Computed values

DFT (LDA) run on Na3AlAsP (C2/m) finished: energy of mixing from Na3AlAs2 and Na3AlP2 in the Ibam structure = 1.319 meV/atom
DFT-HSE06 run on Ca3Ag (P-6m2) (remark: doubtful) finished: mean Fermi velocity = 4.898 10⁵ m/s
PBEsol+SOC run on VSe2 (P42/mnm) finished: density of states within about 0.2 eV of the Fermi level = 0.863 states/eV per atom, largest spin moment on one atom = 0.253 μB, largest orbital moment on one atom, in size = 0.004 μB
BEEF-vdW run on TiRhCuGa (F-43m) (remark: without LO-TO splitting) finished: top optical phonon = 229 cm⁻¹
DFT-PBEsol run on HfNi3 (Pm-3m) finished: Poisson's ratio (Hill average) = 0.311, longitudinal speed of sound in a polycrystal = 5.179 km/s, transverse speed of sound in a polycrystal = 2.711 km/s, elastic Debye temperature = 389.4 K
PET-OMat-S (machine-learned potential) run on Ir5Au (P4/mmm) finished: lowest optical phonon at the zone centre (negative if imaginary) = 63.23 cm⁻¹
DFT-PBEsol run on KGeNO (Pmmn) finished: lowest optical phonon at the zone centre (negative if imaginary) = -365.1 cm⁻¹
DFT-PBEsol run on Hf5Te (C2/m) finished: calculated band gap = 0.00 eV
DFT-r2SCAN run on ordered Cu2Si0.5Ge0.5S2Te (Cm) finished: volume = 20.5 Å³ per atom
HSE12s run on BaPdZn2Ge (Imm2), at 2 GPa finished: volume = 21.2 Å³ per atom
DFT-r2SCAN run on TiPdCoGa (F-43m) finished: energy of formation = -0.57 eV per atom
DFT-PBEsol run on RbReCl6 (R-3) finished: transverse speed of sound in a polycrystal = 1.170 km/s, elastic Debye temperature = 131.0 K
DFT-HSE06 run on Cs2HgPbSe4 (I-4) finished: calculated band gap = 1.16 eV
DFT-r2SCAN run on InGa2B2As5 (R3m) finished: volume = 20.1 Å³ per atom
DFT-HSE06 run on ZnHfBi (P4/nmm) finished: density of states within about 0.2 eV of the Fermi level = 0.397 states/eV per atom
optPBE-vdW run on PdAl2 (Fm-3m), +1.2% isotropic strain within the (001) plane finished: lowest optical phonon at the zone centre (negative if imaginary) = 222.3 cm⁻¹
DFT-HSE06 run on Ga2CS (I-42d) finished: calculated band gap = 2.54 eV
DFT-HSE06 run on ordered Ga0.6Al0.4P0.2As0.8 (R3m), -2.4% strain along [11-20], no Poisson relaxation finished: calculated band gap = 1.85 eV
DFT-PBEsol run on AuInPd2 (Pmm2) finished: volume = 16.5 Å³ per atom
DFT-r2SCAN run on NbIrCo (P63/mmc) finished: density of states within about 0.2 eV of the Fermi level = 0.741 states/eV per atom
DFT-PBEsol run on K2CaI3Br (Cm) finished: bulk modulus = 15 GPa
DFT-HSE06 run on RbNa2H3 (Immm), under uniaxial strain of -0.75% in the [001] direction finished: calculated smallest direct gap = 4.178 eV, energy relative to the unstrained cell = 0.103 meV/atom, uniaxial stress, positive in tension = -0.239 GPa
HSE12s run on TaRh2Ni (P4/mmm) finished: volume = 13.4 Å³ per atom
DFT (LDA) run on Sr2ZnTe2F2 (P-4m2), +3.6% biaxial strain in the (100) plane finished: calculated band gap = 0.98 eV
DFT-PBEsol run on Ta8MnMo (P-1) (remark: without LO-TO splitting) finished: top optical phonon = 232 cm⁻¹
DFT-HSE06 run on AgTaO3 (C2/m) finished: calculated band gap = 3.27 eV
spline MEAM (force field) run on Mo (Im-3m), +1% uniaxial strain along [110], other dimensions held finished: energy relative to the unstrained cell = 1.860 meV/atom, uniaxial stress, positive in tension = 3.737 GPa
HSE12s run on Li2BeSnS4 (I-4) finished: calculated smallest direct gap = 3.762 eV
DFT-r2SCAN run on fluorite-type LaH2 (Fm-3m) finished: electron-phonon coupling constant λ = 0.258, electrons' mean free path at 300 K = 8.202 nm
DFT-PBEsol run on NbSi5Mo2Ru4 (I4/mmm) finished: lowest optical phonon at the zone centre (negative if imaginary) = 91.95 cm⁻¹
DFT-r2SCAN run on Ge4SSe3 (R-3m) finished: elastic constant C44 = 66.99 GPa, Poisson's ratio (Hill average) = 0.195, longitudinal speed of sound in a polycrystal = 4.890 km/s, transverse speed of sound in a polycrystal = 3.011 km/s, elastic Debye temperature = 355.6 K
BEEF-vdW run on InGa3N3As (P3m1) finished: energy of formation = -0.04 eV per atom